{"compound": "BSF", "space_group": "Amm2, orthorhombic", "method": "AFQMC", "cohesive energy [eV/atom]": 4.816}
{"compound": "Cu3Si4", "space_group": "I4/mmm", "method": "GGA-PBEsol", "remark": "doubtful: the cell is unstable against strain in DFT", "elastic constant C11 [GPa]": 128.3, "elastic constant C12 [GPa]": 128.6, "elastic constant C13 [GPa]": 79.92, "elastic constant C33 [GPa]": 263.9, "elastic constant C44 [GPa]": -17.85}
{"compound": "W2Zr2C3", "space_group": "R-3m, rhombohedral", "method": "HSE", "volume [Å³/atom]": 12.5}
{"compound": "ordered Ba0.75Sr0.25C2", "space_group": "C2, monoclinic", "system": "shear strain of +1.8% between the [100] and [010] directions", "method": "r²SCAN", "remark": "without LO-TO splitting", "top optical phonon [cm-1]": 1906}
{"compound": "CrTi2Mo3V6", "space_group": "Immm, orthorhombic", "method": "HSE03", "volume [Å³/atom]": 14.1}
{"compound": "YLi2RbCl6", "space_group": "R-3, rhombohedral", "system": "at 6 GPa", "method": "r2SCAN+D3(BJ)-ATM", "volume [Å³/atom]": 23.2}
{"compound": "ordered Na0.5Li0.5ScSe2", "space_group": "I-4, tetragonal", "method": "GGA-PBEsol", "static permittivity": 7.9}
{"compound": "Cs3TeO3F3", "space_group": "R3, rhombohedral", "method": "GGA-PBEsol", "bulk modulus [GPa]": 31}
{"compound": "ordered Cd0.4Hg0.4Zn0.2S", "space_group": "R3m, rhombohedral", "system": "(0001)-plane biaxial strain: -0.75%", "method": "PET-OMAD-S (machine-learned potential)", "lowest optical phonon at the zone centre (negative if imaginary) [cm⁻¹]": 20.26}
{"compound": "W2Nb", "space_group": "Cmcm", "system": "+2.4% biaxial strain in the (100) plane", "method": "HSE", "density of states within about 0.2 eV of the Fermi level [states/eV per atom]": 0.387, "energy relative to the unstrained cell [meV/atom]": 28.77, "mean in-plane stress, positive in tension [GPa]": 11.51}
{"compound": "Hf2Lu2O5Se2", "space_group": "I4/mmm, tetragonal", "method": "GGA-PBEsol", "elastic Debye temperature [K]": 329.0}
{"compound": "Zn2AuLaGe", "space_group": "Imm2, orthorhombic", "method": "GGA-PBEsol", "density of states within about 0.2 eV of the Fermi level [states/eV per atom]": 0.346, "shear modulus (Hill average) [GPa]": 42.27, "Young's modulus (Hill average) [GPa]": 110.5, "Drude plasma energy (mean over directions) [eV]": 4.859, "resistivity times mean free path, ρλ (mean over directions) [10⁻¹⁶ Ω m²]": 15.40, "Poisson's ratio (Hill average)": 0.308}